Calculated properties

formula; symmetry; system; method; remark; result
non-crystalline In-Ga oxide of metal composition In:Ga = 1:2; -; "Ga atom (with a share of the trapped electrons; neighbours O at 1.86, 1.87 and 1.90 Å; nearest metal Ga at 2.42 Å; 2.09 Å from the defect) at an O vacancy (charge 0; the missing O was bonded to 4 Ga; nearest metals Ga at 1.8 Å, Ga at 2.1 Å, Ga at 2.3 Å, Ga at 2.3 Å and Ga at 3.2 Å)"; LAK ΔSCF on r²SCAN geometries; "not checked against measurements; a learned potential made the glass"; EB(Ga 2p) − ⟨EB(Ga 2p, defect-free film)⟩ -0.54 eV
wurtzite AlN co-doped with Ga (12.5% of cation sites) and Gd (12.5% of cation sites); -; stress-free, Al36Ga6Gd6N48 SQS supercell, one configuration, monodomain; r²SCAN+rVV10; this method missed its lab check; "piezoelectric strain constant d33 7.2 pm/V; piezoelectric strain constant d31 -3.2 pm/V; piezoelectric strain constant d15 -4.4 pm/V; effective thin-film piezoelectric constant d33,f, clamped in plane, along c 4.83 pm/V"
substitution equilibrium [Fe(H2O)6]³⁺ + F⁻ ⇄ [FeF(H2O)5]²⁺ + H2O in aqueous medium; -; -; r²SCAN-D4/SMD//B3LYP-D4 with 12 explicit outer waters; "the same calculation in ωB97M-V/SMD missed its lab check; the method's mean absolute error on like measurements is 1.9 log units"; log₁₀ K_bind (25 °C) 3.2
amorphous SiO2 with 4.1×10¹⁴ OH/cm²; -; "reaction MoF6 → MoF5* + F* at a full inhibitor layer of butylphosphonic acid (bound by BuPO3H2 + OH* → PC4H10O3* + H2O; 3.4 per nm²), less one molecule per cell,, 1.45 nm² surface unit cell, gas-phase pressure of 10 Pa"; transition-state theory on rev-vdW-DF2//r²SCAN+rVV10; "not checked against measurements; an unconfirmed saddle; one patch of a glass that a learned potential made; the slab has a lower form; with estimated vibrations"; log10[k(400 °C)/s⁻¹] for the adsorbed precursor state reacting 1.4
the gas-phase dissociative electron attachment e⁻ + RuH(CO) → Ru(CO)⁻ + H; -; -; B2GP-PLYP-D3(BJ)//ωB97X-D3(BJ); "not checked against measurements; spin-contaminated"; thermochemical threshold Eth(0 K) 1.66 eV
the reaction Cu(CF3C(O)CC(CF3)O)(hfac)* → Cu(hfac)* + CF3C(O)CC(CF3)O* on Al-terminated θ-CuAl2(001); -; hfac: hexafluoroacetylacetonate; r²SCAN+rVV10//rev-vdW-DF2; this method puts whole depositions too far uphill; reaction energy with each species adsorbed separately -0.90 eV
orthorhombic LaNi2Al3; Cmcm; structure relaxed with r2SCAN, axes chosen so that a > b > c; r²SCAN; -; mean Fermi velocity vF 4.41 ×10⁵ m/s
clean copper (111) surface; -; "reaction HfCp(NMe2)3 → C11H22HfN3* + H* (by C-H scission; HfCp(NMe2)3 = (cyclopentadienyl)tris(dimethylamido)hafnium) at a full inhibitor layer of methanethiol (bound by MeSH → CH3S* + ½ H2; 6.1 per nm²), less one molecule per cell,, supercell area of 1.48 nm²"; r²SCAN+rVV10; "an unconfirmed saddle; the inhibitors move aside, over an unknown barrier"; "Bader charge on the reacting Cu atom in the transition state 0.08 e; Bader charge on the reacting C atom in the transition state 0.57 e; Bader charge on the reacting H atom in the transition state -0.23 e"